1. NiB on c-BN(110): r²SCAN with HSE06 band edges (remark: this method failed its lab check) Φ_Bn 2.89 eV, Φ_Bp 2.89 eV
2. PtSi on Si(111), with segregated La: r²SCAN with HSE06 band edges (remark: this method failed its lab check) Φ_Bn 0.54 eV, Φ_Bp 0.58 eV
3. Cu(001) in contact with Si2N2O(010): r²SCAN+rVV10 with HSE06 band edges Φ_Bn 4.35 eV
4. D03 LaMg3(111) on monoclinic MgV2O6(001): r²SCAN+rVV10 with HSE06 band edges (remark: this method failed a lab check: a barrier's change between two metals on one substrate) Φ_Bn 0.43 eV, Φ_Bp 3.55 eV
5. interface between NiAl(001) and GaAs(001): r2SCAN (remark: an idealized interface; this method failed its lab check on Si and Ge) Schottky barrier height for electrons, φ_Bn 0.47 eV, hole Schottky barrier height 0.49 eV
6. AlGaN2(10-10)/TaNi2 interface: r²SCAN with HSE06 band edges (remark: this method failed its lab check) Φ_Bn 1.70 eV, Φ_Bp 2.48 eV
7. L12 NbIr3(111) on orthorhombic Si2N2O(100): r²SCAN+rVV10 with HSE06 band edges (remark: this method failed a lab check: a barrier's change between two metals on one substrate) Φ_Bn 4.39 eV, Φ_Bp 2.26 eV
8. YAs on ZnO(0001): r²SCAN with HSE06 band edges (remark: this method failed its lab check) Φ_Bn -0.63 eV, Φ_Bp 3.13 eV
9. tetragonal YSi2(001) on cubic GaN(100): r²SCAN+rVV10 with HSE06 band edges (remark: this method failed a lab check: a barrier's change between two metals on one substrate) Φ_Bn 0.34 eV, Φ_Bp 2.66 eV
10. WRh3 on O-terminated diamond(001): r²SCAN with HSE06 band edges (remark: this method failed its lab check) Φ_Bn 3.37 eV, Φ_Bp 1.93 eV
11. Si(111)/NbZn3 interface: r²SCAN with HSE06 band edges (remark: this method failed its lab check) Φ_Bn 0.46 eV, Φ_Bp 0.66 eV
12. 1L-HfSe2 supported on MoSi2(110): r²SCAN+rVV10 with HSE06 band edges (remark: this method failed a lab check: a barrier's change between two contacts, against spectra) Φ_Bn 0.221 eV, Φ_Bp 0.915 eV
13. CdZnTe2(001)/Ti interface: r²SCAN with HSE06 band edges (remark: this method failed a lab check: a barrier's change between two contacts on one III–V crystal; this method failed a lab check: a barrier's change between two nitrides or other such compounds on Si or Ge) Φ_Bn 0.90 eV, Φ_Bp 0.58 eV
14. Si(100)/CoSi2 interface, with Ba segregated at the interface: r²SCAN with HSE06 band edges (remark: this method failed its lab check) Φ_Bn 0.30 eV, Φ_Bp 0.82 eV
15. Hf(0001) on CaMoO4(112) (scheelite structure): r²SCAN+rVV10 with HSE06 band edges (remark: the interface didn't stay intact) Φ_Bn 0.49 eV
16. Si(111)/ReSi interface, with Mg segregated at the interface: r²SCAN with HSE06 band edges (remark: this method failed its lab check) Φ_Bn 0.24 eV, Φ_Bp 0.88 eV
17. rock-salt TbTe(100) on tetragonal PbTiO3(210): r²SCAN+rVV10 with HSE06 band edges (remark: this method failed a lab check: a barrier's change between two metals on one substrate; 4f levels left out) Φ_Bn 0.14 eV, Φ_Bp 2.71 eV
18. 6H-SiC(0001)/ScNiGa2 interface: r²SCAN with HSE06 band edges (remark: this method failed its lab check) Φ_Bn 0.80 eV, Φ_Bp 2.11 eV
19. fcc Al(100) on orthorhombic BaGeO3(001): r²SCAN+rVV10 with HSE06 band edges (remark: this method failed a lab check: a barrier's change between two metals on one substrate) Φ_Bn 0.63 eV, Φ_Bp 4.88 eV
20. 1L-GaSe supported on V(110): r²SCAN+rVV10 with HSE06 band edges (remark: the sheet didn't stay whole; this method failed a lab check: a barrier's change between two contacts, against spectra) Φ_Bn 1.477 eV, Φ_Bp 1.511 eV
21. InAs(100)/CoSi2 interface: r²SCAN with HSE06 band edges (remark: this method failed a lab check: a barrier's change between two contacts on one III–V crystal; this method failed a lab check: a barrier's change between two nitrides or other such compounds on Si or Ge) Φ_Bn -0.31 eV, Φ_Bp 0.56 eV
22. bcc Mo(100) on monoclinic LuNbO4(110): r²SCAN+rVV10 with HSE06 band edges (remark: this method failed a lab check: a barrier's change between two metals on one substrate) Φ_Bn 1.23 eV, Φ_Bp 3.98 eV
23. InAlAs2(110)/HfW2 interface: r²SCAN with HSE06 band edges (remark: this method failed its lab check) Φ_Bn 0.37 eV, Φ_Bp 0.99 eV
24. cubic CoSi(111) on cuprite Cu2O(111): r²SCAN+rVV10 with HSE06 band edges (remark: this method failed a lab check: a barrier's change between two metals on one substrate) Φ_Bn 0.87 eV, Φ_Bp 1.09 eV